DFT results

We ran B2GP-PLYP-D3(BJ)//ωB97X-D3(BJ) on the electron-induced loss of a singly charged chlorine cation from gas-phase NiCl2(C2H4) leaving neutral NiCl(C2H4) and 2 free electrons (remark: not checked against measurements; spin-contaminated) and found that its thermodynamic energy threshold E_thr at 0 K is 15.05 eV.
When the gas-phase dissociative electron attachment e⁻ + InCl2(NC4H8) → InCl(NC4H8)⁻ + Cl (ligand: pyrrolidino) is calculated with PBE0-D3(BJ)//ωB97X-D3(BJ) (remark: not checked against measurements), the thermodynamic energy threshold E_thr at 0 K is 1.19 eV.
When the gas-phase dissociative electron attachment e⁻ + ScMe3 → ScMe2 + CH3⁻ is calculated with r²SCAN-D4//ωB97X-D3(BJ) (remark: not checked against measurements), the thermodynamic energy threshold E_thr at 0 K is 2.80 eV.
When the gas-phase ion-pair formation e⁻ + Ta(NtBu)(NMe2) → Ta(NtBu)⁺ + NMe2⁻ + e⁻ is calculated with B2GP-PLYP-D3(BJ)//ωB97X-D3(BJ) (remark: not checked against measurements; a ground state's spin is unsure), the thermodynamic energy threshold E_thr at 0 K is 10.16 eV.
We ran B2GP-PLYP-D3(BJ)//ωB97X-D3(BJ) on the gas-phase dissociative ionization e⁻ + SnF4(OMe2) → SnF3(OMe2) + F⁺ + 2 e⁻ (remark: not checked against measurements) and found that its thermodynamic energy threshold E_thr at 0 K is 22.10 eV.
We ran B2GP-PLYP-D3(BJ)//ωB97X-D3(BJ) on the CO⁺ + GaBr3 + 2e⁻ fragmentation channel of gas-phase GaBr3(CO) under electron impact (remark: not checked against measurements) and found that its thermodynamic energy threshold E_thr at 0 K is 14.32 eV.
When the gas-phase dissociative ionization e⁻ + AsH3 → AsH2⁺ + H + 2 e⁻ is calculated with PBE0-D3(BJ)//ωB97X-D3(BJ), the thermodynamic energy threshold E_thr at 0 K is 12.53 eV.
We ran r²SCAN-D4//ωB97X-D3(BJ) on the gas-phase electron-impact dissociative ionization YCl + e⁻ → Y⁺ + Cl + 2e⁻ (remark: not checked against measurements; a ground state's spin is unsure) and found that its thermodynamic energy threshold E_thr at 0 K is 11.15 eV.
When the gas-phase dissociative ionization e⁻ + MoCl2(NCMe) → MoCl2 + MeCN⁺ + 2 e⁻ (NCMe: acetonitrile) is calculated with CCSD(T)//ωB97X-D3(BJ) (remark: not checked against measurements; some of this molecule's thresholds have a large triples correction), the thermodynamic energy threshold E_thr at 0 K is 13.86 eV.
When the gas-phase dissociative electron attachment e⁻ + Cu(acac)(CNMe) → Cu(acac)⁻ + CNMe (CNMe: methyl isocyanide, acac: acetylacetonato) is calculated with r²SCAN-D4//ωB97X-D3(BJ) (remark: not checked against measurements), the thermodynamic energy threshold E_thr at 0 K is 1.69 eV.
When MoOCl(NH2)⁻ formation by electron attachment to gas-phase MoO2Cl(NH2) with loss of a neutral oxygen atom is calculated with B2GP-PLYP-D3(BJ)//ωB97X-D3(BJ) (remark: not checked against measurements), the thermodynamic energy threshold E_thr at 0 K is 5.26 eV.
We ran B2GP-PLYP-D3(BJ)//ωB97X-D3(BJ) on the gas-phase dissociative ionization e⁻ + W(CO)4(PF3) → W(CO)3(PF3) + CO⁺ + 2 e⁻ (remark: not checked against measurements) and found that its thermodynamic energy threshold E_thr at 0 K is 16.07 eV.